First-principles data

formula & system & theory & remark & computed HOMO–LUMO gap of the thin slab at the TS (including surface states) [eV] \\
\hline
α-cristobalite SiO2(101) surface with 4.9 single silanol groups/nm² & reaction O-SiH2I* + OH → O-SiHI* + H2O (hydrogen abstraction by a radical; following O-H* + SiH2I2 → O-SiH2I* + HI; the grafted Si is bonded to one O of the surface), 1.63 nm² cell & HSE06-D3(BJ)//r2SCAN+rVV10 & the saddle may be that of another motion & 1.85 \\